Simulation summary

* Ga$_3$AsTe$_3$ (No. 8): r²SCAN+rVV10 ΔE$_f$ -0.4 eV/atom
* BaFeO3 (Cmcm): r²SCAN+U ΔE$_f$ -2.1 eV/atom
* NaTl$_2$LuF$_6$ (No. 12): HSE ΔE$_f$ -3.0 eV/atom
* Li$_2$MnCl$_4$ (No. 65): r²SCAN+U+rVV10 ΔE$_f$ -1.9 eV/atom
* LiGd2BeAl2 (C2/m): r²SCAN ΔE$_f$ -0.2 eV/atom
* AuNbS$_2$ (No. 194): r²SCAN ΔE$_f$ -1.0 eV/atom
* VOF$_2$·H$_2$O (No. 44): r²SCAN+rVV10 ΔE$_f$ -2.1 eV/atom
* CsB$_3$O$_5$ (caesium triborate) (No. 9): r²SCAN ΔE$_f$ -2.6 eV/atom
* La$_3$O$_3$(BO$_3$) (No. 148): r²SCAN ΔE$_f$ -3.3 eV/atom
* AgCu$_2$I$_3$ (No. 67): r²SCAN+rVV10 ΔE$_f$ -0.2 eV/atom
* TaMnSb (No. 216): r²SCAN ΔE$_f$ 0.0 eV/atom
* BiGaO$_3$ (No. 8): r²SCAN ΔE$_f$ -1.7 eV/atom
* EuBeSbH (P4/nmm): GGA-PBE ΔE$_f$ -0.5 eV/atom
* YNiGe (No. 44), ISPIN = 1: r²SCAN ΔE$_f$ -0.8 eV/atom
* Mg$_2$HfSe$_4$ (No. 65): r²SCAN ΔE$_f$ -1.5 eV/atom
* LaCeAsTe (P21/m): GGA-PBE ΔE$_f$ -1.5 eV/atom
* Fr5I3BrCl (P4mm): r²SCAN+rVV10 ΔE$_f$ -1.9 eV/atom
* Ba$_2$PtH$_6$ (No. 139): HSE ΔE$_f$ -0.6 eV/atom
* K2NaIF2 (Pnma): r²SCAN ΔE$_f$ -2.4 eV/atom
* zircon-type yttrium chromate(V): GGA-PBE ΔE$_f$ -2.6 eV/atom
* YbAcBe$_2$Si$_2$ (No. 194): r²SCAN ΔE$_f$ -0.5 eV/atom
* CoGeF$_8$ (No. 44): r²SCAN+U ΔE$_f$ -2.1 eV/atom
* LuNi$_2$Sn$_2$ (No. 11): r²SCAN ΔE$_f$ -0.4 eV/atom
* AlSiCN (No. 156): HSEsol ΔE$_f$ -0.9 eV/atom